GGA-PBEsol predicts that cubic Cr₂AuSe₄ (#227) has an elastic stiffness constant C44 of 23.64 GPa, a largest local spin magnetic moment μ_spin of 2.752 μ_B and a Voigt-Reuss-Hill Poisson ratio ν_VRH of 0.389.

r2SCAN meta-GGA gives Be8SeO7 (P3m1) a calculated density of 3.404 g cm⁻³, a mean nearest-neighbour (NN) spacing of 1.687 Å, an a-axis length of 5.696 Å, a cell length c of 4.566 Å, a mean interatomic distance between oxygen and its 4 nearest neighbouring atoms of 1.700 Å and a mean interatomic distance between selenium and its 4 nearest neighbouring atoms of 2.044 Å.

r2SCAN meta-GGA gives the (0 0 1) facet of tetragonal protactinium(IV) chloride (PaCl₄) (#141) (9.4 Å film) an electron affinity (EA) of 4.9 eV.

GGA-PBEsol gives V_{Al}[0] (site 1 of 4) in monoclinic InAl₂N₂As (#8) (36-atom cell, from the pure elements) (remark: doubtful: a label or description may not fit the structure that was computed) a ΔEf of 2.4 eV.

DFT-LDA predicts that a sheet of ZrTi2Sn2S10 (C2/m) (1 layer) has an IP of 6.6 eV.

HSE06 hybrid DFT predicts that As_{Si} in orthorhombic Ti₅GeSi₂ (#69) (1 in 8) (remark: doubtful: it includes the strain energy of another functional's geometry) has an energy of substitution of -0.6 eV.

r2SCAN meta-GGA gives In substituting for Sn (site 7 of 8) in Sn8Ge3Si5 (Pm) (1 in 16) an a-axis length of 8.571 Å, a unit-cell edge length b of 4.194 Å, a cell length c of 12.95 Å, a mean dopant-site bond length (CN = 4) of 2.711 Å and a relative change in mean atomic volume of -0.283 %.

r2SCAN meta-GGA predicts that P_{B} in monoclinic Ni₃Zn₂B (#12) (1 in 6) has an a-axis length of 16.84 Å, a unit-cell edge length b of 2.642 Å, a cell length c of 6.149 Å, a mean dopant-site bond length (CN = 7) of 2.162 Å and a relative change in mean atomic volume of 2.128 %.